First-principles data

- Mo in place of one N atom in the top plane of the N-terminated ε-TaN(10-11) surface, Mo relaxes off the site: rev-vdW-DF2 (remark: this method missed its lab check on pure metals; reference state: metastable, as a structure with a displaced host atom lies over 1 eV lower) seg. energy (ref. like site at depth 4.8 Å, negative favors this site) -5.09 eV
- zinc blende GaN with Li on 12.5% of the cation sites and P on 12.5% of the cation sites, stress-free, one quasi-random Ga36Li6P6N48 cell: LDA (remark: not checked against measurements) energy difference from the wurtzite phase, E − E_wurtzite -85.5 meV per formula unit
- SiH3Cl adsorbed on Si-terminated TaSi2(10-12) precovered with 6.5 I per nm², in-plane cell area 1.53 nm²: rev-vdW-DF2 (remark: this method missed its lab check on clean surfaces; the surface itself rearranges; an adsorbed state may be short-lived; it may split as it lands; it binds differently on the clean surface) weakening of adsorption relative to the clean surface (positive if weaker) 0.71 eV
- gaseous Ti(CH2tBu)Cl3⁺, doublet, cation of: trichloro(neopentyl)titanium: ωB97X-D3(BJ) (remark: the ion is at best metastable) centre-to-ligand Ti–C distance 2.261 angstrom, centre-to-ligand Ti–Cl distance 2.125 angstrom, smallest carbon–titanium–chlorine angle 100 deg, max. bond angle C-Ti-Cl 111 deg, smallest Cl–Ti–Cl valence angle 111 deg, largest ∠Cl–Ti–Cl 114 deg
- AlN(10-10) surface with each top-layer Al capped by one NH2 and each top-layer N by one H, band of the rock of NH2 bonded to Al (the lower in wavenumber of 2 such; 2 modes per cell) at the reacting site after the step N-H* + HfCl4 → N-HfCl3* + HCl, in-plane cell area of 0.9 nm²: rev-vdW-DF2 (remark: the product may have lower forms; less sure, as it couples to atoms that were held) intensity-weighted centroid of the harmonic frequencies 678 cm⁻¹
- tetragonal W2N of β-Mo2N type, bare (001) surface, ordered monolayer of the thiol C4H10S (R-SH → RS* + ½ H2, R = butyl), Γ = 3.64 molecules nm⁻², 2/cell: rev-vdW-DF2 (remark: not checked against measurements) work function Φ of the uncoated substrate 4.23 eV
- hydroxylated hexagonal La2O3(0001), with 10.0 OH per nm², Si atom (in H2ISi; bonded to 2 H and I, and to O of the surface) of reacted SiH2I2 (split into H2ISi (on O) and I (on La)), coverage 0.83 per nm²: r²SCAN ΔSCF on r²SCAN+rVV10 geometries (remark: not checked against measurements; one of several forms of this termination; the surface is metastable, as it has a lower form; other products may be lower; a little less sure, as it converged slowly) binding-energy shift ΔEB of the Si 2p3/2 level from that of Si bound to 2 H and 2 I in gaseous SiH2I2 -3.05 eV, final-state contribution to the Si 2p3/2 core-level shift relative to Si bonded to 2 H and 2 I in gas-phase SiH2I2 -0.67 eV
- Si–Ge bond scission in SiH(GeH3)2-GeH3, a molecular model of SiGe, via acidic hydrolysis with H3O⁺ in water, direct mechanism with no adduct intermediate, 3 additional explicit waters, etchant concentration 1 mol/L: ωB97M-V/SMD//B3LYP-D4 (remark: this method missed its lab check; probably too high, as the hydronium must stay beside the bond; ωB97M-V's barriers for Ge and SiGe are far above those from measured etch rates) gas-phase electronic contribution to the activation free energy at 25 °C 213.7 kJ/mol, implicit solvation term in ΔG‡ (25 °C) -100.3 kJ/mol, vibrational zero-point term in the activation Gibbs energy at T = 25 °C -1.5 kJ/mol, thermal contribution to the activation enthalpy (excluding zero-point energy) at 25 °C -4.0 kJ/mol, −TΔS‡ at 25 °C 62.9 kJ/mol
- hydroxylated HfO2 (monoclinic) (-111), 2.3 terminal + 2.3 bridging OH/nm^2, reaction O-H* + Ta(NtBu)(NEt2)3 → O-Ta(NtBu)(NEt2)2* + HNEt2 (first ligand exchange), A = 1.31 nm² per surface cell: RPBE//r²SCAN+rVV10 (remark: r2SCAN+rVV10 missed its lab check on barriers; the path ends above the lowest product, and the step's own rise may be far lower) overall barrier height, largest energy difference between any state and a later, higher one, counting desorption 1.64 eV
- H2O2 on the fully Si–H terminated Si(110) surface, coverage 0.80 × 10¹⁴ cm⁻², molecular state: rev-vdW-DF2//r²SCAN+rVV10 (remark: not checked against measurements; at best metastable, as a reacted form is lower in r2SCAN+rVV10) adsorbate binding energy Eb (more negative = stronger binding) -0.19 eV
- a Ga dangling bond (backed by three N) with Zn in place of the Ga near the interface of Si3N4 on the polar faces of GaN, 0.6 Å into the GaN from interface 1, the Ga face, (0001), of GaN against Si3N4: r²SCAN (remark: one site in one model; shallow levels aren't counted) equilibrium defect charge state across the full band gap of GaN 0.00 e
- WCl5 adsorbed on Si-terminated tetragonal WSi2(112) precovered with 5.6 I per nm², 1.24 nm² cell: optB88-vdW//rev-vdW-DF2 (remark: the same calculation in rev-vdW-DF2 missed its lab check on clean surfaces; the surface itself rearranges; the layer rearranges into a higher form than its reference, and a lower one may exist; the layer has a lower arrangement that the search missed; may include a further rebuilding of the surface) adsorption energy ΔE_ads (exothermic negative) -0.68 eV